Crystal	Symmetry	Theory	Result
trigonal K3FeOs2O9	P-3m1, No. 164	r²SCAN+U	V_zz(Fe) -0.08 ×10²¹ V/m²; EFG asymmetry (Fe) 0.00
orthorhombic BaAc2H8	Immm, No. 71	DFT-r2SCAN	V_zz(Ba) 2.81 ×10²¹ V/m²; EFG asymmetry (Ba) 0.78; absolute value of the nuclear quadrupole coupling constant of barium 16.0 MHz; Ba NQR frequency ν_NQR (highest line) 8.78 MHz; V_zz(Ac) -9.65 ×10²¹ V/m²; EFG asymmetry (Ac) 0.14
MoFe2B	Cmcm	DFT-r2SCAN	V_zz(B) -0.06 ×10²¹ V/m²; EFG asymmetry (B) 0.62; absolute value of the nuclear quadrupole coupling constant of boron 0.055 MHz; B NQR frequency ν_NQR (highest line) 0.029 MHz
orthorhombic Ag3SeF2	Immm, No. 71	DFT-r2SCAN	V_zz(Se) -17.1 ×10²¹ V/m²; EFG asymmetry (Se) 0.79; V_zz(F) -2.98 ×10²¹ V/m²; EFG asymmetry (F) 0.49
tetragonal BaFeF6	I4/mmm, No. 139	r²SCAN+U	V_zz(Ba) 9.53 ×10²¹ V/m²; EFG asymmetry (Ba) 0.00; absolute value of the nuclear quadrupole coupling constant of barium 54.4 MHz; Ba NQR frequency ν_NQR (highest line) 27.2 MHz; V_zz(Fe) 9.25 ×10²¹ V/m²; EFG asymmetry (Fe) 0.00
cubic Fr2KLaF6	Fm-3m, No. 225	DFT-r2SCAN	V_zz(Fr) 0.00 ×10²¹ V/m²; V_zz(K) 0.00 ×10²¹ V/m²; V_zz(La) 0.00 ×10²¹ V/m²; V_zz(F) -1.02 ×10²¹ V/m²; EFG asymmetry (F) 0.00
RaSe2	C2/c	r²SCAN+rVV10	V_zz(Ra) -6.56 ×10²¹ V/m²; EFG asymmetry (Ra) 0.63; V_zz(Se) 59.1 ×10²¹ V/m²; EFG asymmetry (Se) 0.08
monoclinic La6Ir2Te3Se	C2/m, No. 12	r²SCAN+rVV10	V_zz(Se) -1.29 ×10²¹ V/m²; EFG asymmetry (Se) 0.61
Ba2Au6SnSi	R-3m	DFT-r2SCAN	V_zz(Ba) -2.47 ×10²¹ V/m²; EFG asymmetry (Ba) 0.00; absolute value of the nuclear quadrupole coupling constant of barium 14.1 MHz; Ba NQR frequency ν_NQR (highest line) 7.04 MHz; V_zz(Sn) 1.92 ×10²¹ V/m²; EFG asymmetry (Sn) 0.00
CaEu2Ag3Pb3	P-6m2	DFT-r2SCAN	V_zz(Ca) -0.07 ×10²¹ V/m²; EFG asymmetry (Ca) 0.13; absolute value of the nuclear quadrupole coupling constant of calcium 0.064 MHz; Ca NQR frequency ν_NQR (highest line) 0.014 MHz; V_zz(Eu) 1.13 ×10²¹ V/m²; EFG asymmetry (Eu) 0.01
orthorhombic MgZrCdTl	Pmmm, No. 47	DFT-r2SCAN	V_zz(Mg) 1.52 ×10²¹ V/m²; EFG asymmetry (Mg) 0.45; absolute value of the nuclear quadrupole coupling constant of magnesium 7.33 MHz; Mg NQR frequency ν_NQR (highest line) 2.12 MHz; V_zz(Zr) -1.24 ×10²¹ V/m²; EFG asymmetry (Zr) 0.65
rhombohedral BaZn2(PO4)2	R-3, No. 148	DFT-r2SCAN	V_zz(Ba) 10.5 ×10²¹ V/m²; EFG asymmetry (Ba) 0.00; absolute value of the nuclear quadrupole coupling constant of barium 59.8 MHz; Ba NQR frequency ν_NQR (highest line) 29.9 MHz; V_zz(Zn) -1.02 ×10²¹ V/m²; EFG asymmetry (Zn) 0.00
tetragonal TmCuSb2	P4/nmm, No. 129	DFT-r2SCAN	V_zz(Cu) 0.14 ×10²¹ V/m²; EFG asymmetry (Cu) 0.00; absolute value of the nuclear quadrupole coupling constant of copper 0.728 MHz; Cu NQR frequency ν_NQR (highest line) 0.364 MHz
BaSr2Ga2Si2	Immm	DFT-r2SCAN	V_zz(Ba) 5.50 ×10²¹ V/m²; EFG asymmetry (Ba) 0.63; absolute value of the nuclear quadrupole coupling constant of barium 31.4 MHz; Ba NQR frequency ν_NQR (highest line) 16.7 MHz; V_zz(Sr) -0.11 ×10²¹ V/m²; EFG asymmetry (Sr) 0.95
cubic Y12Pd6Al	Im-3, No. 204	DFT-r2SCAN	V_zz(Y) -2.38 ×10²¹ V/m²; EFG asymmetry (Y) 0.45; V_zz(Pd) -17.4 ×10²¹ V/m²; EFG asymmetry (Pd) 0.82; absolute value of the nuclear quadrupole coupling constant of palladium 278 MHz; Pd NQR frequency ν_NQR (highest line) 75.8 MHz
hexagonal HfAuGa	P-6m2, No. 187	DFT-r2SCAN	V_zz(Ga) 7.02 ×10²¹ V/m²; EFG asymmetry (Ga) 0.00; absolute value of the nuclear quadrupole coupling constant of gallium 29.0 MHz; Ga NQR frequency ν_NQR (highest line) 14.5 MHz
cubic ye'elimite (calcium sulfoaluminate)	I-43m, No. 217	DFT-r2SCAN	V_zz(Ca) 3.70 ×10²¹ V/m²; EFG asymmetry (Ca) 0.00; absolute value of the nuclear quadrupole coupling constant of calcium 3.65 MHz; Ca NQR frequency ν_NQR (highest line) 0.783 MHz; V_zz(Al) 1.61 ×10²¹ V/m²; EFG asymmetry (Al) 0.00
orthorhombic La6CuGa5	Cmmm, No. 65	DFT-r2SCAN	V_zz(Cu) 0.12 ×10²¹ V/m²; EFG asymmetry (Cu) 0.78; absolute value of the nuclear quadrupole coupling constant of copper 0.660 MHz; Cu NQR frequency ν_NQR (highest line) 0.362 MHz
monoclinic Sr2Ag3Au2	C2/m, No. 12	DFT-r2SCAN	V_zz(Sr) 3.40 ×10²¹ V/m²; EFG asymmetry (Sr) 0.71; absolute value of the nuclear quadrupole coupling constant of strontium 25.0 MHz; Sr NQR frequency ν_NQR (highest line) 4.00 MHz
monoclinic BaFeF5	C2/c, No. 15	r²SCAN+U	V_zz(Ba) 6.75 ×10²¹ V/m²; EFG asymmetry (Ba) 0.53; absolute value of the nuclear quadrupole coupling constant of barium 38.5 MHz; Ba NQR frequency ν_NQR (highest line) 20.2 MHz; V_zz(Fe) 6.86 ×10²¹ V/m²; EFG asymmetry (Fe) 0.19
orthorhombic ScIrZn2	Pmmn, No. 59	DFT-r2SCAN	V_zz(Sc) 3.25 ×10²¹ V/m²; EFG asymmetry (Sc) 0.33; absolute value of the nuclear quadrupole coupling constant of scandium 17.3 MHz; Sc NQR frequency ν_NQR (highest line) 3.66 MHz; V_zz(Zn) -3.00 ×10²¹ V/m²; EFG asymmetry (Zn) 0.69
La6Ag2ON	P21/c	r²SCAN+rVV10	V_zz(N) -0.58 ×10²¹ V/m²; EFG asymmetry (N) 0.42; absolute value of the nuclear quadrupole coupling constant of nitrogen 0.287 MHz; N NQR frequency ν_NQR (highest line) 0.245 MHz
cubic YbCu3Fe4O12	Im-3, No. 204	r²SCAN+U	V_zz(O) 8.32 ×10²¹ V/m²; EFG asymmetry (O) 0.98; absolute value of the nuclear quadrupole coupling constant of oxygen 5.15 MHz; O NQR frequency ν_NQR (highest line) 1.37 MHz
triclinic C11H12O5S	P-1, No. 2	r²SCAN+rVV10	V_zz(S) -1.82 ×10²¹ V/m²; EFG asymmetry (S) 0.26; absolute value of the nuclear quadrupole coupling constant of sulfur 3.06 MHz; S NQR frequency ν_NQR (highest line) 1.55 MHz